{"formula": "HfSiO4", "sg": "Pmn21", "case": "(100) surface, 8.9 Å film", "xc": "HSE06@PBE", "calculated direct band gap [eV]": 4.909}
{"formula": "NbMoSSe3", "sg": "P3m1, trigonal", "case": "Mo_Se (q = 0) defect (site 3 of 3), 24-atom cell, chemical potentials of the pure elements", "xc": "rev-vdW-DF2", "formation energy E_f [eV]": 3.52}
{"formula": "SnPtSe3S", "case": "sheet", "xc": "DFT (LDA)", "remark": "doubtful: it includes the strain energy of another functional's geometry", "ΔE_mix vs. isostructural 2D SnPtSe4 and 2D SnPtS4 [meV atom⁻¹]": -1.423}
{"formula": "Al2O3 (alumina)", "sg": "R-3, rhombohedral", "case": "(11-20) facet, slab thickness = 9.6 Å", "xc": "DFT-PBEsol", "electron affinity χ [eV]": 3.64, "expt.": "Al2O3 (phase not stated): electron affinity = 1 eV"}
{"formula": "MgAl2", "sg": "I41/amd, tetragonal", "case": "Zn_Al defect, biaxial ε∥ = +1.5% on (001), doping level 1/16", "xc": "DFT-PBEsol", "substitution energy E_sub [eV]": -0.04}
{"formula": "Ti2NbN3", "sg": "I4/mmm, tetragonal", "xc": "DFT (LDA)", "DOS within ~0.2 eV of EF [states/eV per atom]": 0.419}
{"formula": "L12 Pd3Au", "xc": "PET-MAD-S 1.6 (machine-learned potential)", "volume per atom [Å3/atom]": 15.6}
{"formula": "Na2TaBiO6", "sg": "P4/mmm, tetragonal", "xc": "DFT-PBE", "remark": "doubtful", "DOS within ~0.4 eV of EF [states/eV per atom]": 0.119}
{"formula": "ordered Mg0.5Zn0.5Se", "sg": "P3m1, trigonal", "case": "V_Zn (q = 0) defect (site 1 of 3), calculated in a cell of 36 atoms", "xc": "vdW-DF", "net magnetic moment of the simulation cell (spin only) [Bohr magnetons]": 1.97, "largest single-site spin moment (m_max) [Bohr magnetons]": 0.463}
{"formula": "Li2ClF (110)", "sg": "P4/mmm, tetragonal", "case": "slab thickness = 7.2 Å", "xc": "r2SCAN+D3(BJ)", "remark": "doubtful: the cells may differ in a second way, such as a distortion that only some of them made, so their differences needn't come from the stated change", "electron affinity χ [eV]": 0.76}
{"formula": "cotunnite-type stannous chloride", "case": "Ga_Sn defect, 1 in every 8 substituted", "xc": "vdW-DF-cx", "net magnetic moment of the simulation cell (spin only) [Bohr magnetons]": 1, "largest single-site spin moment (m_max) [Bohr magnetons]": 0.485}
{"formula": "MnCoPtNi", "sg": "Pmm2", "case": "(110) surface, 6.4 Å film", "xc": "DFT-PBEsol", "work function Φ [eV]": 5.01}